First-principles data

Q: What does r²SCAN+rVV10 give for CsAgTeS3 (space group No. 14)?
A: The electric field gradient (EFG) Vzz at cesium nuclei is -7.09 ×10²¹ V/m², the η of the EFG at Cs is 0.57, the unsigned quadrupole coupling constant (QCC) of Cs is 0.588 MHz, the highest Cs NQR frequency is 0.122 MHz, the electric field gradient (EFG) Vzz at silver nuclei is -1.64 ×10²¹ V/m² and the η of the EFG at Ag is 0.52.

Task: estimate the DFT (r2SCAN) result for Ba2LaAu (space group No. 99).
Answer: shortest La–Au bond length 3.12 angstrom, shortest Ba–La bond length 3.56 angstrom and shortest Ba–Ba distance 3.98 angstrom

Task: estimate the r²SCAN+rVV10 result for Y2InBi (space group No. 63).
Answer: real part of the dielectric function at 633 nm 5.7 and imaginary part of the dielectric function at 633 nm 15

Q: What does DFT (r2SCAN) give for BaRh12Si6 (space group No. 166)?
A: The mean ε2 over 800–2500 nm (interband only, no Drude term) is 37.

Q: What does hybrid DFT (HSE06) give for KFeAs2O7 (space group No. 2)?
A: The computed energy gap is 4.2 eV.

Q: What does DFT (r2SCAN) give for Hf2ZrGa2 (space group No. 127)?
A: The density of states at the Fermi energy including spin-orbit interaction is 0.72 per eV per atom.

Task: estimate the DFT (r2SCAN) result for Ca8RhZn2 (space group No. 12).
Answer: real part of the dielectric function at 633 nm -6.4 and imaginary part of the dielectric function at 633 nm 9.8

Q: What does r²SCAN+rVV10 give for GdNHBr (space group No. 186)?
A: The mean Gd Bader volume is 16.5 Å^3, the mean N Bader volume is 17.6 Å^3, the mean H Bader volume is 3.4 Å^3 and the mean Br Bader volume is 32.5 Å^3.

Task: estimate the DFT (r2SCAN) result for Ag6SeF12 (space group R-3).
Answer: relative change in magnetic moment per unit volumetric strain, (dM/M)/(dV/V) 0.03 and bulk modulus B 61.6 GPa

Task: estimate the r²SCAN+rVV10 result for Ca3SbP (space group C2/m).
Answer: computed lowest direct bandgap 1.11 eV and computed SOC-corrected band gap 1.09 eV

Q: What does hybrid DFT (HSE06) give for AgTeCl (space group No. 12)?
A: The computed energy gap is 0.0 eV.

Q: What does r²SCAN+rVV10 give for NaCeSe2 (space group No. 166)?
A: The hole eff. mass (ab plane) is 26 m_e.

Q: What does DFT (r2SCAN) give for Au7Zn2Ga2 (space group Imm2)?
A: The lightness in the CIE L*a*b* color space is 88, the a* (CIELAB colour) is 1, the yellowness (b*) is 2 and the CIELAB chroma C* is 3.

Task: estimate the DFT (r2SCAN) result for CuPt2Se4 (space group No. 227).
Answer: imaginary part of the dielectric constant due to interband transitions at 3 eV 8.4 and imaginary part of the dielectric constant due to interband transitions at 5 eV 6.6

Q: What does r²SCAN+rVV10 give for La2Al2Se (space group No. 166)?
A: The imaginary part of the dielectric constant due to interband transitions at 3 eV is 7.7 and the imaginary part of the dielectric constant due to interband transitions at 5 eV is 9.5.

Task: estimate the DFT (r2SCAN) result for Ca3Pd3Au (space group No. 63).
Answer: density of states at the Fermi energy including spin-orbit interaction 0.37 per eV per atom

Task: estimate the DFT (r2SCAN) result for Cs2ThPu3O12 (space group No. 12).
Answer: formation energy relative to the convex hull 60 meV per atom, cohesive energy 5.69 eV/atom, crystallographic density Dx 7.26 g/cc and formation energy with SOC -2.924 eV/atom

Task: estimate the r²SCAN+U result for Na2CoPdO4 (space group No. 10).
Answer: shortest Co–O bond length 1.96 angstrom, shortest Pd–O bond length 2.04 angstrom and shortest Na–O bond length 2.28 angstrom

Task: estimate the DFT (r2SCAN) result for Mg2PdAu6 (space group No. 12).
Answer: incompressibility 130 GPa

Task: estimate the DFT (r2SCAN) result for garnet-type Na3Li3Sc2F12.
Answer: incompressibility 45 GPa

Q: What does r²SCAN+rVV10 give for C6H13CdNO9 (space group No. 4)?
A: The elastic tensor component C44 is 7.9 GPa, the elastic tensor component C55 is 15.2 GPa, the elastic tensor component C66 is 14.0 GPa, the elastic tensor component C15 is 3.6 GPa, the elastic tensor component C25 is -0.2 GPa and the elastic tensor component C35 is 2.8 GPa.

Q: What does DFT (r2SCAN) give for Ca3InO (space group No. 194)?
A: The electric field gradient (EFG) Vzz at calcium nuclei is 1.75 ×10²¹ V/m², the η of the EFG at Ca is 0.91, the unsigned quadrupole coupling constant (QCC) of Ca is 1.72 MHz, the highest Ca NQR frequency is 0.336 MHz, the electric field gradient (EFG) Vzz at indium nuclei is 2.27 ×10²¹ V/m² and the η of the EFG at In is 0.00.

Task: estimate the DFT (r2SCAN) result for CaNb3S6 (space group No. 182).
Answer: ħω_p 2.11 eV, r.m.s. Fermi speed 3.01 ×10⁵ m/s, bulk resistivity × electron mean free path 34.6 ×10⁻¹⁶ Ω m², lowest Drude plasma frequency 0.89 eV, ωp,max 2.50 eV and best-axis ρλ 25.2 ×10⁻¹⁶ Ω m²

Task: estimate the DFT (r2SCAN) result for Fr2AlTe3O12 (space group No. 166).
Answer: partial DOS of Al 3p states at EF per eV and Al atom 0.011, partial DOS of Te 5s states at EF per eV and Te atom 0.001, partial DOS of Te 5p states at EF per eV and Te atom 0.011 and partial DOS of O 2p states at EF per eV and O atom 0.44